{"compound": "thallium monotelluride", "space_group": "C2/c", "system": "Si substituting for Tl, 1 out of 16", "method": "HSE06", "remark": "doubtful", "density of states within about 0.4 eV of the Fermi level [states/eV per atom]": 0.139}
{"compound": "MoVS4", "system": "neutral S vacancy (next to 1 Mo and 2 V) in a sheet, 36-atom cell", "method": "LDA", "density of states within about 0.4 eV of the Fermi level [states/eV per atom]": 0.416}